With r2SCAN+rVV10, we obtain for the band of the antisymmetric B-H stretch of BH2 bonded to Ge and Si (one mode per cell) at the reacting site after the step B2H6(g) → BH3* + BH3(g) (at the two atoms of one dimer (bare Si and bare Ge)) on otherwise H-terminated Si(001)-2×1 (in-plane cell area of 2.4 nm²) (remark: the product may have lower forms) a mean length of the stretching bonds of 1.196 Å and a Cartesian force constant between the bond's two atoms (along the bond) of 21.5 eV/Å².
Calculations on a Ga atom (neighbours O at 1.80, 1.82 and 1.83 Å; nearest metal Zn at 3.11 Å; 1.75 Å from the defect) with the most spin in its sphere at an O vacancy (charge +1; the missing O was bonded to 1 In, 1 Ga and 2 Zn; nearest metals Ga at 1.8 Å, Zn at 2.1 Å, In at 2.3 Å, Zn at 2.7 Å and Ga at 3.5 Å) in a-InGaZnO$_{4}$ model prepared by cooling at 270 K/ps with HSE06 on r2SCAN geometries (remark: not checked against measurements; a learned potential made the glass; it may ionize in a larger cell; this method's Ga and In couplings were 30 to 70% too small in two measured radicals; the isotropic part lacks core polarization; this form is never the stable one in HSE06) yield an isotropic ⁶⁹Ga hyperfine coupling of 1046 MHz, a principal ⁶⁹Ga hyperfine value (smallest in size) of 997 MHz, a principal ⁶⁹Ga hyperfine value (middle in size) of 998 MHz and a principal ⁶⁹Ga hyperfine value (largest in size) of 1143 MHz.
Calculations on an O atom (bonded to 1 In, 1 Ga and 1 Zn; 3.52 Å from the defect) at interstitial H (charge -1; as a hydroxyl; nearest metals Ga at 2.5 Å, Zn at 2.7 Å, In at 2.7 Å, Zn at 3.1 Å and In at 3.2 Å) in amorphous In-Ga-Zn oxide (In:Ga:Zn = 4:1:1) with HSE06 on r2SCAN geometries (remark: such values missed their lab check; a learned potential made the glass; it may ionize in a larger cell; metals trap two of the electrons, and in HSE06 such forms are almost never as stable as charge +1) yield a quadrupole coupling C_Q of ¹⁷O of 4.05 MHz.
With r2SCAN+rVV10, we obtain for Pb single atom + V_S(top) + V_S(bottom), nearest pair, in free-standing 1T-PtS$_{2}$ monolayer (at the saddle point for penetration through the sheet) a deformation energy of the sheet of 3.12 eV.
With B2GP-PLYP-D3(BJ)//ωB97X-D3(BJ), we obtain for the gas-phase dissociative ionization e⁻ + SnMe(OMe) → SnMe⁺ + OCH3 + 2 e⁻ (remark: not checked against measurements) a thermochemical threshold energy at 0 K of 10.14 eV.
Calculations on F_O in amorphous In-Ga-Zn-O (In:Ga:Zn = 3:2:1) (O site, original bond lengths 1.84 Å (Ga), 2.08 Å (In), 2.11 Å (In)) with HISS (remark: a learned potential made the glass; not checked against measurements; one site in one model; includes a lasting rearrangement of the glass) yield a transition level below conduction band (+1/-1) of -0.75 eV.
With DFT-r2SCAN, we obtain for interstitial Mo in wurtzite GaN (P63mc) (in its lowest form at each charge) (remark: not checked against measurements) a lowest principal value of the elastic dipole (positive if it expands the crystal) (charge +3, Fermi level at the valence band top) of 16.2 eV, a middle principal value of the elastic dipole (positive if it expands the crystal) (charge +3, Fermi level at the valence band top) of 28.0 eV and a highest principal value of the elastic dipole (positive if it expands the crystal) (charge +3, Fermi level at the valence band top) of 29.4 eV.
With ωB97M-V//ωB97X-D3(BJ), we obtain for the gas-phase dissociative ionization e⁻ + InClI2 → InClI⁺ + I + 2 e⁻ (remark: not checked against measurements) a thermochemical threshold energy at 0 K of 10.23 eV.
Calculations on Ba-alloyed SrTiO$_{3}$ perovskite with 1 Ba on the Sr sublattice per 4 formula units (epitaxial (001) film, misfit strain 0%, Pm symmetry, a ≤ b in pseudocubic notation) with PBEsol on r2SCAN+rVV10 geometries (remark: not checked against measurements; for one orientation of the dopants) yield a mean Born effective charge of Ba along a of 2.76 e, a mean Born effective charge of Ba along b of 2.76 e, a mean Born effective charge of Ba along c of 2.74 e, a mean Born effective charge of Sr along a of 2.57 e, a mean Born effective charge of Sr along b of 2.57 e and a mean Born effective charge of Sr along c of 2.57 e.
Calculations on AlH$_{3}$(N(CH$_{3}$)$_{3}$) on the Al-terminated Al$_{3}$Ta(110) surface with rev-vdW-DF2 yield a zero-point energy change on adsorption of 0.02 eV, a net Bader charge on the adsorbate of -0.89 e, a work function change on adsorption (one adsorbate per 1.4 nm²) of -0.99 eV and a highest harmonic wavenumber of the adsorbate of 3056 cm-1.
Calculations on gaseous PH2(SMe) (name: (methanethiolato)phosphine) with ωB97X-D3(BJ) yield a zero-point energy of 1.568 eV, a lowest harmonic wavenumber of 178 cm-1 and a highest harmonic wavenumber of 3165 cm-1.
Calculations on an antiparallel bilayer of SnS2 on ZrS2 in AbC AcB stacking (sites lettered from the bottom, anions in capitals, strained to a common lattice) with rev-vdW-DF2 with spin-orbit coupling (remark: not checked against measurements) yield a valence band maximum relative to the vacuum above (at Γ) of -6.554 eV, a share of the valence band maximum on layer 1 from the bottom of 99 %, a share of the valence band maximum on layer 2 from the bottom of 1 %, a conduction band minimum relative to the vacuum above (at M) of -5.459 eV, a share of the conduction band minimum on layer 1 from the bottom of 59 % and a share of the conduction band minimum on layer 2 from the bottom of 41 %.
Calculations on the reaction Si-H* + RuCp2 → Si-Ru(C5H5)* + CpH (RuCp2 = bis(cyclopentadienyl)ruthenium) on SiC (4H polytype, (0001) surface, one H bound to each top Si) (lateral cell area 0.98 nm², under 10 Pa of gas) with transition-state theory on rev-vdW-DF2//r2SCAN+rVV10 (remark: this method missed its lab check on sticking probabilities; a higher saddle may lie on the way; on the hexagonally stacked one of this polytype's two terraces) yield a Arrhenius activation energy of the reaction from the adsorbed state (250 °C) of 2.96 eV, a log10 of the rate constant of the reaction from the adsorbed state in s⁻¹ (250 °C) of -15.6, a log10 of the reverse rate constant in s⁻¹ (250 °C) of 9.3 and a log10 of the reaction probability per collision (250 °C) of -29.0.
Calculations on the gas-phase dissociative ionization e⁻ + AlMe2Cl → AlMeCl + CH3⁺ + 2 e⁻ with CCSD(T)//ωB97X-D3(BJ) (remark: not checked against measurements) yield a thermochemical threshold energy at 0 K of 13.35 eV.
With a collision-limit estimate on r2SCAN-D4//PBE0-D3(BJ), we obtain for the gas-phase reaction SnEt2 → SnEt + Et (remark: not checked against measurements) a log10 of an upper bound on the high-pressure rate constant in s⁻¹ (200 °C) of -1.4, a log10 of an upper bound on the high-pressure rate constant in s⁻¹ (300 °C) of 2.3 and a log10 of an upper bound on the high-pressure rate constant in s⁻¹ (400 °C) of 4.9.
Calculations on gaseous Zr(NMe2)3(iPr-amd) (iPr-amd: N,N'-diisopropylacetamidinato) with PBE0-D3(BJ) yield a shortest Zr-N distance (centre to ligand) of 2.038 Å, a longest Zr-N distance (centre to ligand) of 2.328 Å, an intrinsic atomic orbital charge on the central Zr of 1.41 e and a Bader charge on the central Zr of 2.45 e.